At the PBEsol level, a 2D sheet of ordered GeS0.5Se0.5 shows a computed widest DOS gap near the Fermi level EF of 1.019 eV and a computed energy gap between occupied and unoccupied states of 1.019 eV.
According to LDA, a substitutional chlorine impurity at the selenium site in CdI2-type HfSe2 (1 of 18 replaced) (remark: doubtful) has a substitution energy of -1.04 eV.
At the PBE level, a substitutional antimony impurity at the arsenic site in AsInPd5 (space group P4/mmm) (1 of 4 replaced) shows a substitution energy of 0.24 eV.
At the PBE level, a (11-20) slab of AsGePZn (space group R3m) (slab thickness = 6.0 Å) shows a γ_surf of 0.51 J/m².
According to MS2, a substitutional magnesium impurity at the aluminum site (next to 3 As and 1 P) in ordered AlP0.5As0.5 (space group R3m) (+0.5% biaxial strain in the (0001) plane (cubic {111}), 1 in 14 substituted) (remark: doubtful: it includes the strain energy of another functional's geometry) has a substitution energy of 1.41 eV.
According to PBE, a (11-20) slab of ordered AlP0.4As0.6 (space group R3m) (slab thickness = 8.0 Å) has a γ_surf of 0.75 J/m².
At the PET-MAD-S 1.6 (machine-learned potential) level, BaMg4Y (space group P-6m2) shows a Hill-averaged shear modulus GH of 18.23 GPa, a modulus of elasticity (Hill average) of 44.67 GPa, a C11 of 52.90 GPa, a C12 of 15.66 GPa, a C13 of 14.50 GPa and a C33 of 48.95 GPa.
At the r2SCAN level, a neutral tungsten vacancy in As2W (space group C2/m) (36-atom simulation cell, As-rich chemical potentials) (remark: doubtful: it includes the strain energy of another functional's geometry) shows an E_form of 0.63 eV.
According to SevenNet-l3i5 (machine-learned potential), Mg2SSe (space group P4/mmm) has a mean atomic volume of 19.4 Å³/atom.
According to r2SCAN, a (001) slab of rock salt InN (space group Fm-3m) (slab thickness = 11.6 Å) has a WF of 4.32 eV.
At the PBE level, a (100) slab of FeSTe (space group Pmn21) (slab thickness = 3.6 Å) (remark: doubtful: it includes the strain energy of another functional's geometry) shows a γ_surf of 0.58 J/m².
At the SevenNet-l3i5+D3(BJ) (machine-learned potential) level, Sn3SiO8 (space group C2/m) shows a ΔEf of -1.93 eV per atom.
At the LDA level, a (100) slab of CoRuSi2 (space group P21) (slab thickness = 9.1 Å) shows a WF of 4.68 eV.
According to HSE06@PBE, a (110) slab of ClCsITl (space group P4mm) (slab thickness = 10.3 Å) has a computed minimum direct band gap of 3.538 eV.
According to r2SCAN, PbPd2Y2 (space group P4/mbm) has a ΔEf of -0.92 eV per atom.
According to r2SCAN, a (10-10) slab of CdMg3O6Zn2 (space group P31m) (slab thickness = 5.0 Å) has a mean nearest-neighbour (NN) spacing of 1.915 Å, a geometric slab thickness excluding atomic radii of 3.662 Å and a shortest interatomic contact of 1.854 Å.